First-principles data

Crystal & Space group & Functional & Remark & Result \\
\hline
Fe$_5$Ir & Amm2, no. 38 & SevenNet-0 (machine-learned potential) & doubtful: it relaxed to a cell whose proportions differ from the given one's by over 8% & Voigt–Reuss–Hill shear modulus 38.79 GPa; aggregate Young's modulus Y (VRH) 107.7 GPa; Poisson's ratio (Voigt–Reuss–Hill average) 0.388; aggregate compressional wave velocity V$_P$ 4.431 km/s; S-wave velocity of the polycrystalline material 1.893 km/s; elastic Debye temperature θ$_D$ 277.8 K \\
Ca$_2$MgPd$_4$Ga$_3$ & P$\bar{4}$m2, no. 115 & HSE12+SOC & - & density of states N(E) averaged over approximately E$_F$ ± 0.2 eV 0.319 states/eV per atom \\